Computed values

PBEsol run on calcium dioxide (CaO2) [Immm, orthorhombic], (001) surface, 13.7 Å film finished: specific surface energy = 0.8 J/m2
r²SCAN+SOC run on LaAg2Sn2 [I4/mmm, tetragonal], (100) surface, 9.0 Å film finished: specific surface energy = 1.1 J/m2
SevenNet-l3i5 (machine-learned potential) run on MgAg8Sn2 [C2/m], (110) surface, 11.8 Å film finished: specific surface energy = 0.8 J/m2
PET-MAD-S 1.6 (machine-learned potential) run on Y6C2N [C2/m, monoclinic], (010) surface, 5.3 Å film finished: specific surface energy = 1.4 J/m2
HSE06 run on PtNi5 [P-3m1, trigonal], (10-10) surface, 4.4 Å film (remark: doubtful: it includes the strain energy of another functional's geometry) finished: specific surface energy = 1.8 J/m2
PET-OMat-S (machine-learned potential) run on Ti3Sn2N5 [C2/m], (100) surface, 5.0 Å film finished: specific surface energy = 0.1 J/m2
HSE06 run on LaRhSn2 [Cmcm, orthorhombic], (001) surface, 4.6 Å film (remark: doubtful: it includes the strain energy of another functional's geometry) finished: specific surface energy = 1.0 J/m2
PET-OMAD-S (machine-learned potential) run on Ag2Zn3Ga2 [C2/m, monoclinic], (001) surface, 6.5 Å film finished: specific surface energy = 0.8 J/m2
PET-OMat-S (machine-learned potential) run on Zr2Ag3 [P4/nmm, tetragonal], (100) surface, 3.5 Å film finished: specific surface energy = 1.5 J/m2
vdW-DF-cx run on InGa2N2As [Imm2, orthorhombic], (010) surface, 7.3 Å film finished: specific surface energy = 0.9 J/m2
PBEsol run on Sc4RhGa3 [P4/mmm, tetragonal], (110) surface, 7.0 Å film finished: specific surface energy = 1.5 J/m2
HISS run on PtNi4 [I4/m, tetragonal], (110) surface, 4.0 Å film (remark: doubtful: it includes the strain energy of another functional's geometry) finished: specific surface energy = 1.5 J/m2
r2SCAN run on RuCu5 [C2/m, monoclinic], (100) surface, 3.8 Å film finished: specific surface energy = 1.8 J/m2
LDA run on NaCl-type plutonium bismuthide, (110) surface, 8.9 Å film (remark: not the ground state; doubtful: it includes the strain energy of another functional's geometry) finished: specific surface energy = 1.1 J/m2
r2SCAN run on TiTa [P4/nmm, tetragonal], (100) surface, 14.7 Å film finished: specific surface energy = 2.1 J/m2
r2SCAN run on TaCrGaC [P-3m1], (11-20) surface, 7.5 Å film (remark: doubtful: differences from other cells or methods may come from unequal k-meshes, smearings or other settings) finished: specific surface energy = 2.2 J/m2
PBEsol run on Hf2MoIn [P4/mmm, tetragonal], (110) surface, 4.8 Å film finished: specific surface energy = 1.9 J/m2
PET-OMat-S (machine-learned potential) run on Mg3ZnAl [C2/m, monoclinic], (110) surface, 12.5 Å film finished: specific surface energy = 0.6 J/m2
r2SCAN run on sodium aurate (NaAuO2) [Cmcm, orthorhombic], (100) surface, 9.0 Å film finished: specific surface energy = 0.3 J/m2
SevenNet-0 (machine-learned potential) run on Ag2Cu7 [I4/mmm, tetragonal], (110) surface, 7.7 Å film finished: specific surface energy = 1.2 J/m2
r2SCAN run on HgZnSSe [Pm, monoclinic], (010) surface, 10.1 Å film finished: specific surface energy = 0.2 J/m2
WC run on YHfIr2 [P4/mmm, tetragonal], (110) surface, 9.1 Å film (remark: doubtful: it includes the strain energy of another functional's geometry) finished: specific surface energy = 1.7 J/m2
r2SCAN run on strontium selenate (SrSeO4) [P21/c, monoclinic], (001) surface, 6.9 Å film finished: specific surface energy = 0.4 J/m2
SevenNet-l3i5 (machine-learned potential) run on fcc platinum, (001) surface, 9.8 Å film finished: specific surface energy = 1.6 J/m2; vs measured: Pt (Fm-3m): mean surface energy = 2.28 J/m² (solid at melting point)